formula & space group & case & theory & remark & result \\
\hline
V3O7 & Pmmn, orthorhombic & Va_O^0 defect (site 1 of 3), cell size N_atoms = 40 & vdW-DF & - & total spin moment ms of the cell 6 μB; highest spin magnetic moment among all atomic sites 1.353 μB \\
Ga2S2Te & I41md, tetragonal & Co_Ga defect, 1 in every 16 substituted & r²SCAN & - & total spin moment ms of the cell 2 μB; highest spin magnetic moment among all atomic sites 2.130 μB \\
15R-SiC & R3m, rhombohedral & W_Si defect (site 4 of 5), 1 in every 35 substituted & OFR2 & - & total spin moment ms of the cell 2 μB; highest spin magnetic moment among all atomic sites 1.248 μB \\
Na3Sr3La3O2F16 & P1, triclinic & distant pair & r²SCAN+D4 & - & total spin moment ms of the cell 2 μB; highest spin magnetic moment among all atomic sites 0.901 μB \\
MgVO3 & Cmcm, orthorhombic & S_O defect (2-fold site), 1 in every 24 substituted & GGA-PBEsol & - & total spin moment ms of the cell 8 μB; highest spin magnetic moment among all atomic sites 0.903 μB \\
InAl3P3Sb & R3m & Zn substituting for Al (next to 4 P), 1 in 12 & LDA & doubtful: the moment doesn't fit the electron count, so bands are partly filled on this k-mesh & total spin moment ms of the cell 0.538 μB; highest spin magnetic moment among all atomic sites 0.105 μB \\
InAl5P5Sb & Cm, monoclinic & Ge_P defect (site 2 of 5), 1 in every 15 substituted & r²SCAN & doubtful & total spin moment ms of the cell 0.221 μB; highest spin magnetic moment among all atomic sites 0.034 μB \\
Ga2BiSbO8 & Cmmm, orthorhombic & Ga_Bi^0 defect, cell size N_atoms = 48 & GGA-PBEsol & doubtful & total spin moment ms of the cell 0.300 μB; highest spin magnetic moment among all atomic sites 0.131 μB \\
PtPdS4 & P21/c & I substituting for S (next to 2 Pd and 1 S), 3.12% I & rVV10 & - & total spin moment ms of the cell 1 μB; highest spin magnetic moment among all atomic sites 0.376 μB \\
Y3AlC & Pm-3m & Zn substituting for Al, 1 in 8 & r²SCAN & doubtful & total spin moment ms of the cell 0.482 μB; highest spin magnetic moment among all atomic sites 0.132 μB \\
Zr3HfO8 & Pmm2, orthorhombic & N_O defect (site 1 of 6), dopant: N, 6.25% & r²SCAN & - & total spin moment ms of the cell 1 μB; highest spin magnetic moment among all atomic sites 0.557 μB \\
double perovskite NaLa2RuO6 & - & Ca_Na defect, 1 in every 4 substituted & HSE & not the ground state & total spin moment ms of the cell 11 μB; highest spin magnetic moment among all atomic sites 1.851 μB \\
Ga6Al2As7Sb & Pmm2, orthorhombic & V_As^0 defect (site 2 of 4), cell size N_atoms = 32 & HSE & doubtful & total spin moment ms of the cell 0.000 μB; highest spin magnetic moment among all atomic sites 0.000 μB \\
KC2N2I & C2/m, monoclinic & B_C defect, 1 in every 8 substituted & r²SCAN+D4 & - & total spin moment ms of the cell 1 μB; highest spin magnetic moment among all atomic sites 0.333 μB \\
AsOF & P21/c & P substituting for O, 12.5% P & rVV10 & - & total spin moment ms of the cell 1 μB; highest spin magnetic moment among all atomic sites 0.478 μB \\
baddeleyite-type TiO2 & P21/c, monoclinic & Ge_O defect (3-fold site), dopant: Ge, 6.25% & r²SCAN & - & total spin moment ms of the cell 2 μB; highest spin magnetic moment among all atomic sites 0.348 μB \\
LaLuO3 & Pnma & Hf substituting for La, 1 in 8 & OFR2 & - & total spin moment ms of the cell 1 μB; highest spin magnetic moment among all atomic sites 0.281 μB \\
Li2SrSe2 & P-3m1, trigonal & V_Sr^0 defect, cell size N_atoms = 30 & PBEsol0 & doubtful & total spin moment ms of the cell 0.500 μB; highest spin magnetic moment among all atomic sites 0.057 μB \\
Li2HfTeO6 & R3, rhombohedral & V_Hf^0 defect, cell size N_atoms = 70 & r²SCAN & - & total spin moment ms of the cell 4 μB; highest spin magnetic moment among all atomic sites 0.738 μB \\
CdI2-type SiS2 & P-3m1, trigonal & vanadium replacing silicon, 1 in every 9 substituted & rVV10 & - & total spin moment ms of the cell 1 μB; highest spin magnetic moment among all atomic sites 0.946 μB \\
chalcopyrite MgSiP2 & I-42d, tetragonal & Re_Mg defect, dopant: Re, 25% & HSE & doubtful & total spin moment ms of the cell 0.974 μB; highest spin magnetic moment among all atomic sites 0.577 μB \\
MgSiO3 ilmenite & - & Pd_Mg defect, 1 in every 8 substituted & r²SCAN & - & total spin moment ms of the cell 2 μB; highest spin magnetic moment among all atomic sites 1.324 μB \\
Hf2ZrVSe8 & P2/m, monoclinic & Ta_Hf defect (site 1 of 2), 1 in every 4 substituted & HSE06+D3(BJ) & - & total spin moment ms of the cell 3.043 μB; highest spin magnetic moment among all atomic sites 1.810 μB \\
SrZrGe2O7 & C2, monoclinic & Sb_Ge defect, 1 in every 6 substituted & TASK & - & total spin moment ms of the cell 0.998 μB; highest spin magnetic moment among all atomic sites 0.238 μB \\
KTaO3 & C2/m, monoclinic & Ti_Ta defect (5-fold site), dopant: Ti, 25% & r²SCAN & - & total spin moment ms of the cell 1 μB; highest spin magnetic moment among all atomic sites 0.316 μB \\
ScGa3Al2N6 & P-4m2, tetragonal & V_Al^0 defect, cell size N_atoms = 48 & BEEF-vdW & - & total spin moment ms of the cell 1 μB; highest spin magnetic moment among all atomic sites 0.340 μB \\
NbCoSi & F-43m, cubic & Ni_Co defect, 1 in every 16 substituted & r²SCAN+rVV10 & doubtful: the moment doesn't fit the electron count, so bands are partly filled on this k-mesh & total spin moment ms of the cell 0.555 μB; highest spin magnetic moment among all atomic sites 0.063 μB \\
W2Mo2S5Te3 & P3m1, trigonal & V_Te^0 defect (site 2 of 3), cell size N_atoms = 48 & rVV10 & doubtful & total spin moment ms of the cell 0.123 μB; highest spin magnetic moment among all atomic sites 0.037 μB \\
Ga2GeO5 & Pnnm & C substituting for Ga (5-fold site), 1 in 8 & PBEsol+D3 & doubtful & total spin moment ms of the cell 0.500 μB; highest spin magnetic moment among all atomic sites 0.244 μB \\
MnIr8 & I4/mmm, tetragonal & Fe_Ir defect (next to 10 Ir and 2 Mn), 1 in every 24 substituted & GGA-PBEsol & doubtful & total spin moment ms of the cell 4.566 μB \\
RuTlF6 & R-3, rhombohedral & Ti_Ru defect, 1 in every 4 substituted & MS0 & - & total spin moment ms of the cell 8 μB; highest spin magnetic moment among all atomic sites 2.095 μB \\
cubic ReSTe & F-43m & Sn substituting for Re, 1 in 16 & AM05 & doubtful: the moment doesn't fit the electron count, so bands are partly filled on this k-mesh & total spin moment ms of the cell 1.702 μB; highest spin magnetic moment among all atomic sites 0.395 μB \\